Task: estimate the SevenNet-l3i5 (machine-learned potential) result for orthorhombic ordered Ta₀.₅Nb₀.₅RhPtZn (C222, orthorhombic).
Answer: E_f -0.55 eV atom⁻¹

Q: What does HSE06 give for triclinic ordered SrSe₁.₅S₁.₅ (P1, triclinic) (remark: doubtful: it includes the strain energy of another functional's geometry)?
A: The ΔE_mix vs. Pc SrSe₃ and Pc SrS₃ is 3.765 meV atom⁻¹.

Q: What does rVV10 give for monoclinic LuAlCl₆ (C2, monoclinic) (remark: without LO-TO splitting)?
A: The highest Γ-point phonon frequency is 340 cm^-1.

Q: What does PET-OMat-S (machine-learned potential) give for orthorhombic Ir₅Si (Cmmm, orthorhombic)?
A: The compression modulus is 304 GPa.

Task: estimate the r2SCAN result for CsCl-type RuSi (Pm-3m) (+3.38% shear strain between [110] and [001]).
Answer: avg. NN distance rNN 2.483 angstrom, smallest first-neighbour distance of ruthenium 2.483 angstrom and maximum distance from Ru to its first-shell neighbors 2.563 angstrom

Q: What does LDA give for orthorhombic ordered CuIn₀.₅Ga₀.₅SeS (Fmm2, orthorhombic) (remark: doubtful: it includes the strain energy of another functional's geometry)?
A: The E_f is -0.49 eV atom⁻¹.

Task: estimate the PBEsol result for shirokshinite (K₀.₅Na₀.₅MgSi₂O₅F) (uniaxial strain ∥ [100]: -4.5%) (remark: without LO-TO splitting).
Answer: highest Γ-point phonon frequency 1128 cm^-1

Q: What does HSE06+D3(BJ) give for rhombohedral VTe₂ (R3m, rhombohedral)?
A: The maximum atom-resolved spin moment is 1.340 Bohr magnetons.

Task: estimate the PET-OMat-S (machine-learned potential) result for monoclinic Ba₄Pt (P2/m, monoclinic).
Answer: compression modulus 10 GPa

Task: estimate the HSE06 result for monoclinic ordered Ge₀.₂₅Si₀.₇₅ (C2/m, monoclinic).
Answer: calculated minimum direct energy gap 1.414 eV

Task: estimate the r2SCAN result for rhombohedral CdPb₃S₃Se (R3m, rhombohedral).
Answer: direction-averaged hole mass mh (harmonic mean) 0.323 m₀

Task: estimate the r2SCAN result for hexagonal NaAlPH (P6₃mc, hexagonal) (at a pressure of 2.5 GPa).
Answer: unit cell dimension a 3.821 angstrom, c lattice constant 10.36 angstrom, ρ_calc 2.078 g cm⁻³, avg. NN distance rNN 1.994 angstrom, smallest first-neighbour distance of phosphorus 2.338 angstrom and maximum distance from P to its first-shell neighbors 2.338 angstrom